| Formula | Symmetry | Case | Functional | Remark | Result |
|---|---|---|---|---|---|
| baddeleyite-type HfO<sub>2</sub> | - | lithium–nitrogen complex (Li<sub>i</sub>–N<sub>O</sub>) | DFT-r2SCAN | some electrons of N_O–Li_i(-2) may be the host's own; some electrons of Li_i(-1) may be the host's own | association energy (N<sub>O</sub>′ + Li<sub>i</sub>′ ⇌ (N<sub>O</sub>–Li<sub>i</sub>)′′, > 0 is attractive) -0.05 eV |
| monoclinic ZrO2 | P21/c | Al on Zr's site next to Ta on Zr's site | DFT-r2SCAN | the host may rearrange around Al_Zr–Ta_Zr(+2); the host may rearrange around Al_Zr(+1) | association energy (Al<sub>Zr</sub><sup>•</sup> + Ta<sub>Zr</sub><sup>•</sup> ⇌ (Al<sub>Zr</sub>–Ta<sub>Zr</sub>)<sup>••</sup>, > 0 is attractive) 0.01 eV |
| wurtzite GaN | P63mc | S on N's site next to Si on Ga's site | DFT-HSE06 | - | association energy (S<sub>N</sub><sup>•</sup> + Si<sub>Ga</sub><sup>•</sup> ⇌ (S<sub>N</sub>–Si<sub>Ga</sub>)<sup>••</sup>, > 0 is attractive) -0.76 eV |